Simulation summary

Ge(100)-(2×1) surface made up of H–Ge–Ge–OH dimers with all OH groups on one side of the row, band of the Ge-H stretch of GeH bonded to three Ge (4 modes per cell), simulation cell of 1.3 nm² by rev-vdW-DF2 => harmonic band position averaged over modes with intensities as weights 1979 1/cm
CuAu-ordered GaAlAs2 (P-4m2), Bi on Ga's site, an ordered alloy by DFT (r2SCAN) => number of unpaired electrons in the +2 charge state 0.0, number of unpaired electrons in the +1 charge state 1, number of unpaired electrons in the 0 charge state 0.0, local magnetic moment on the Bi atom in charge state +1, within its PAW sphere -0.01 Bohr magnetons
gas-phase reaction InH2(OiPr) → InH3 + Me2CO by transition-state theory on ωB97M-V//PBE0-D3(BJ) (remark: not checked against measurements) => log10 of the high-pressure-limit rate constant in s⁻¹ at 200 °C 2.0, log10 of the high-pressure-limit rate constant in s⁻¹ at 300 °C 3.9, log10 of the high-pressure-limit rate constant in s⁻¹ at 400 °C 5.3
the gas-phase dissociation Hf(NMe2)(OMe) → Hf(OMe) + NMe2 by ωB97M-V//ωB97X-D3(BJ) (remark: not checked against measurements) => bond strength (BDE, 0 K) 3.81 eV
reaction 6 Al(CH3CH(CH2)CH3)3(g) + Ru(chd)(CO)3(g) → RuAl6(s) + C6H6(g) + 9 CH3CH(CH3)CH3(g) + 9 CH3C(CH2)CH3(g) + 3 CO(g) + H2(g), chd: 1,3-cyclohexadiene by r2SCAN+rVV10//rev-vdW-DF2 (remark: this method missed its lab check, putting depositions too far uphill) => ZPE-uncorrected reaction energy (electronic energies only) 0.59 eV, ΔG_rxn (200 °C, each gas at 1 bar) -11.50 eV, ΔG_rxn (300 °C, each gas at 1 bar) -13.82 eV, ΔG_rxn (400 °C, each gas at 1 bar) -16.12 eV
corundum (aluminium oxide), Pb_Al, defects of charge +1 at 1×10²⁰ cm⁻³, no scattering by free electrons or holes, mean over crystal directions by r2SCAN + T-matrix and Boltzmann transport (remark: this method missed its lab check on dopants that give free carriers; the defect's scattering is probably a little low; may not be converged in the phonon mesh) => k_L (T = 200 K) 38.2 W/(m K), k_L (T = 400 K) 19.8 W/(m K), k_L (T = 600 K) 13.9 W/(m K)
gas-phase ion-pair formation e⁻ + Sn(NMe2)2 → Sn(NMe2)⁺ + NMe2⁻ + e⁻ by r2SCAN-D4//ωB97X-D3(BJ) (remark: not checked against measurements) => thermodynamic threshold energy at 0 K 8.35 eV
the gas-phase dissociative ionization e⁻ + Mn(MeCp)(CO)2 → Mn(MeCp)(CO) + CO⁺ + 2 e⁻ by PBE0-D3(BJ)//ωB97X-D3(BJ) (remark: not checked against measurements; a ground state's spin is unsure) => thermodynamic threshold energy at 0 K 15.11 eV
amorphous oxide with a metal composition of In:Ga:Zn = 2:1:1, Ga atom (with a share of the trapped electrons; neighbours O at 1.83, 1.87 and 1.89 Å; nearest metal In at 2.62 Å; 4.23 Å from the defect) at interstitial H (charge -1; as a hydroxyl; nearest metals In at 2.8 Å, In at 2.8 Å, In at 2.9 Å, In at 3.0 Å and In at 3.1 Å) by r2SCAN ΔSCF (remark: not checked against measurements; a learned potential made the glass; it may ionize in a larger cell; metals trap two of the electrons, and in HSE06 such forms are almost never as stable as charge +1; includes a lasting rearrangement of the glass; without the cell's charged background, about 0.2 eV higher per unit of positive charge) => gallium 2p core-level binding energy minus its mean value in the film without defects -0.78 eV
isolated neutral Ti–Sn atom pair, lowest electronic state found, relative to the separated-atom limit by scalar-relativistic PBE0 (remark: not checked against measurements) => interaction energy at a separation of 0.25 Å 11216.5 eV, interaction energy at a separation of 0.3 Å 7266.5 eV, interaction energy at a separation of 0.35 Å 4895.1 eV, interaction energy at a separation of 0.4 Å 3429.6 eV, interaction energy at a separation of 0.45 Å 2483.3 eV, interaction energy at a separation of 0.5 Å 1850.1 eV
a-InZnO (In:Zn = 1:3), Zn atom (bonded to 4 O at 1.94 to 2.03 Å), pristine structure from quench run 3 by HSE06 on r2SCAN geometries (remark: such values missed their lab check; a learned potential made the glass) => ⁶⁷Zn NQCC (C_Q) 35.0 MHz
gaseous SbF2⁻, singlet, anion of: antimony difluoride by ωB97X-D3(BJ) => ω_1 (harmonic, 3 modes in ascending order) 184 1/cm, ω_2 (harmonic, 3 modes in ascending order) 502 1/cm, ω_3 (harmonic, 3 modes in ascending order) 524 1/cm
a-SiO2 surface with OH coverage of 4.1 nm⁻², etch step (*O)2SiF2 + H2(g) → (*O)SiHF2 + *OH (H2 breaking the Si-O back bond; once the site has reacted with 1 HF), Si site with initial bond lengths Si-F 1.57, 1.58 Å and Si-O 1.60, 1.61 Å, breaking the 1.61 Å bond, 1.45 nm² cell by RPBE//r2SCAN+rVV10 (remark: r2SCAN+rVV10 missed its lab check on barriers; one patch of a glass that a learned potential made; one site of one small amorphous model; the surface is metastable, as it has a lower form) => forward barrier from the adsorbed state 2.48 eV, transition-state energy minus the sum of the isolated reactant energies 2.49 eV, back-reaction barrier 1.80 eV
Ru(0001), with a quarter layer of O in hcp hollows (2×2), reaction Ru(EtCp)2 → C14H17Ru* + H* (by C-H scission, with the H going to the surface's O; Ru(EtCp)2 = bis(ethylcyclopentadienyl)ruthenium), 1.01 nm² cell by r2SCAN+rVV10 (remark: the saddle covers only part of the step) => Bader charge on the reacting Ru atom in the transition state 0.15 e, Bader charge on the reacting O atom in the transition state -1.00 e, Bader charge on the reacting C atom in the transition state -0.25 e, Bader charge on the reacting H atom in the transition state 0.24 e
an extra Mg atom in amorphous Si2N2O, charge +2, Fermi level at mid-gap, mean over cells' lowest sites by DFT (r2SCAN) (remark: not checked against measurements; a learned potential made the glass; the guest binds to a flaw of the glass in some cells) => incorporation energy with respect to bulk Mg -0.02 eV, formation energy with μ_Mg set to the energy of an isolated Mg atom -1.73 eV
isolated neutral Na–In atom pair, lowest state found, a positive value means In is the positive end of the dipole by scalar-relativistic r2SCAN => permanent dipole moment (PDM) at R = 1.1 Å -3.48 D, permanent dipole moment (PDM) at R = 1.2 Å -3.60 D, permanent dipole moment (PDM) at R = 1.3 Å -3.75 D, permanent dipole moment (PDM) at R = 1.4 Å -3.89 D, permanent dipole moment (PDM) at R = 1.5 Å -4.01 D, permanent dipole moment (PDM) at R = 1.6 Å -4.13 D
Si–N bond-breaking reaction between HF2⁻ and a cluster mimicking silicon nitride (Si(OH)3-NH2) under aqueous conditions, explicit solvation by 3 further H2O, 1 mol dm⁻³ etchant, by an associative mechanism by ωB97M-V/SMD//B3LYP-D4 (remark: this method missed its lab check; ωB97M-V's Si-N barriers are far below those from measured etch rates) => gas-phase electronic energy term in the Gibbs free energy barrier ΔG‡ at 25 °C 3.7 kJ mol⁻¹, implicit solvation contribution to the free energy barrier at 25 °C -53.5 kJ mol⁻¹, zero-point energy contribution to the Gibbs free energy of activation at 25 °C 24.5 kJ mol⁻¹, thermal contribution to the activation enthalpy (excluding zero-point energy) at 25 °C -4.8 kJ mol⁻¹, entropic contribution (−TΔS‡) to the Gibbs free energy of activation at 25 °C 60.8 kJ mol⁻¹
reaction Ti(CH3NCH2)(N(CH3)2)* → Ti(N(CH3)2)* + CH3NCH2* on Si-terminated C54-TiSi2(111) by rev-vdW-DF2 (remark: this method missed its lab check) => activation barrier relative to the adsorbed reactant 0.78 eV
Sb-for-W substitution in amorphous W2N, mean across local environments, one per site by DFT (r2SCAN) (remark: a learned potential made the glass) => net atomic charge of Sb from Bader analysis -0.28 e, volume assigned to antimony by Bader partitioning of the charge density 18.9 Å³, magnetic moment of the antimony atom, m(Sb) 0.0 Bohr magnetons, nearest-neighbor distance of Sb 2.58 angstrom
amorphous In-Ga-Zn oxide (In:Ga:Zn = 1:1:4), In atom (with a share of the trapped electrons; neighbours O at 2.14, 2.15, 2.30 and 2.46 Å; nearest metal In at 2.79 Å; 4.9 Å from the defect) at interstitial H (charge -1; as a hydroxyl; nearest metals In at 2.5 Å, Zn at 2.7 Å, Zn at 2.7 Å, Zn at 2.7 Å and Zn at 2.7 Å) by LAK ΔSCF on r2SCAN geometries (remark: not checked against measurements; a learned potential made the glass; metals trap two of the electrons, and in HSE06 such forms are almost never as stable as charge +1; includes a lasting rearrangement of the glass; without the cell's charged background, about 0.2 eV higher per unit of positive charge) => indium 3d core-level binding energy minus its mean value in the film without defects -0.13 eV
AlMe2Cl adsorbed on bare AlN(10-10), coverage 1.08 per nm², reacted: split into AlCH3Cl (on Al and N) and CH3 (on Al), 1 Al-C bond opened by RPBE-D3//r2SCAN+rVV10 (remark: not checked against measurements; counts from the monomer, though the vapour can be largely dimers; other products may be lower) => reactive adsorption energy relative to the gas-phase molecule (negative = exothermic) -3.50 eV
atomic Cl adsorbed on Al-terminated θ-CuAl2(001) precovered with 21.9 Cu per nm², 1.46 nm² cell by RPBE//rev-vdW-DF2 (remark: the same calculation in rev-vdW-DF2 missed its lab check on clean surfaces; the surface itself rearranges; the layer rearranges into a lower form than its reference; the layer has a lower arrangement that the search missed; the layer is metastable) => chemisorption or physisorption energy (negative if bound) -3.37 eV, weakening of adsorption relative to the clean surface (positive if weaker) 0.21 eV
atomic Br adsorbed on bare CoSi2(111), ending in a Si-Co-Si trilayer, coverage of 0.91 nm⁻² by rev-vdW-DF2 => closest bonding distance of adsorbate Br to surface Co 2.53 angstrom
gas-phase ion-pair formation e⁻ + Zn(CH2tBu)Cl → ZnCl⁻ + CH2tBu⁺ (rearranged) + e⁻ by ωB97M-V//ωB97X-D3(BJ) (remark: not checked against measurements) => thermodynamic threshold energy at 0 K 7.33 eV
amorphous Si3N4 with 4.3 NH2 and 4.3 NH per nm², MoCl5 adsorbed on a full inhibitor layer of 1,2-ethanedithiol (bound by ethanedithiol + NH2* → C2H5S2* + NH3; 3.4 per nm²), 1.16 nm² cell by transition-state theory on rev-vdW-DF2//r2SCAN+rVV10 (remark: not checked against measurements; one patch of a glass that a learned potential made; the reference layer relaxed to a lower form; the slab has a lower form; with estimated vibrations) => Arrhenius activation energy of molecular desorption at 400 °C 0.94 eV, log10 of the rate coefficient for molecular desorption in s⁻¹ at 250 °C 8.6, log10 of the rate coefficient for molecular desorption in s⁻¹ at 400 °C 10.6, log10 of the rate coefficient for molecular desorption in s⁻¹ at 550 °C 11.9
clean W(110), reaction HfI4 → HfI3* + I* at a full inhibitor layer of ethanol (bound by EtOH → C2H5O* + ½ H2; 6.7 per nm²), less one molecule per cell,, surface cell area 1.48 nm², p = 10 Pa by transition-state theory on rev-vdW-DF2//r2SCAN+rVV10 (remark: not checked against measurements; a lower path may exist; from a constrained structure, not a true saddle; the inhibitors move aside, over an unknown barrier; the reference layer relaxed to a lower form; the top may be a constrained point on the way into the layer; with estimated vibrations) => Arrhenius activation energy E_a with the adsorbed state as initial state, T = 250 °C 0.60 eV, log10 of the first-order rate constant for reaction of the adsorbed species, in s⁻¹, at 250 °C 7.2, lg(k_rev/s⁻¹), T = 250 °C 11.0, log10(forward TOF / s⁻¹) at 250 °C, without the back reaction -3.4
extra H atom at an interstitial site near the amorphous HfO2/amorphous InGa3Zn2O8 interface, amorphous InGa3Zn2O8 layer, 0.9 Å away from interface 1, bonded to 1 oxygen atom(s) when the charge is +1 and 1 when it is -1 by hybrid DFT (HSE06) (remark: one site in one model) => net spin magnetic moment in charge state +1 0.00 Bohr magnetons, shortest bond length of the H atom, to O, charge state +1 0.977 angstrom, partial charge of the hydrogen atom from intrinsic atomic orbitals, charge state +1 0.39 e
amorphous InGaZnO4 of low density (4.75 g/cm³), Ga atom (bonded to 4 O; 3.53 Å from the defect) at an O vacancy holding one H (charge +1; as H on metal; the missing O was bonded to 1 In, 2 Ga and 1 Zn; nearest metals Ga at 1.9 Å, Ga at 2.2 Å, In at 2.3 Å, Zn at 2.5 Å and Ga at 3.0 Å) by HSE06 on r2SCAN geometries (remark: such values missed their lab check; a learned potential made the glass) => ⁷¹Ga quadrupole coupling constant (C_Q) 10.5 MHz
gas-phase dissociative electron attachment e⁻ + ZnCl(NMe2) → ZnCl + NMe2⁻ by CCSD(T)//ωB97X-D3(BJ) (remark: not checked against measurements) => thermodynamic threshold energy at 0 K 2.57 eV
third intermediate in the aqueous cleavage of the Si-O bond of Si(OPO(OH)2)(OSiH3)2-OSiH3 (a cluster model of SiO2) by H3PO4, 3 further explicit waters, etchant at 1 mol/L, associative path; at this point: adduct by ωB97M-V/SMD//B3LYP-D4 => Wiberg bond index of the Si–O bond to the leaving group 0.39, intrinsic atomic orbital partial charge on the central silicon atom 1.88 e, leaving O atom charge (IAO) -0.84 e
anatase TiO2:Al,Sb (2 Al and 2 Sb at Ti sites, 8-formula-unit cell), minimum-energy configuration among those examined, no residual stress, sp. gr. C2/m, anatase parent-cell axes (a ≤ b) by PBEsol on r2SCAN+rVV10 geometries (remark: this method missed its lab check) => ε_∞ along a 5.19, high-frequency relative permittivity ε_∞ in the b direction 5.13, optical-frequency dielectric constant for E ∥ c 4.87
MoSi2(110) surface step (CH3)3CN(a) → CH3C(CH2)(CH3)N(a) + H(a) (tetragonal phase, Mo/Si-terminated) by harmonic transition-state theory on rev-vdW-DF2 (remark: this method missed its lab check on barriers) => log₁₀ of the forward rate constant k_f (s⁻¹) at 200 °C 1.9, log₁₀ of the forward rate constant k_f (s⁻¹) at 300 °C 3.7, log₁₀ of the forward rate constant k_f (s⁻¹) at 400 °C 5.0, log10 of the reverse rate constant in s⁻¹ at 300 °C, per site at unit coverages 7.0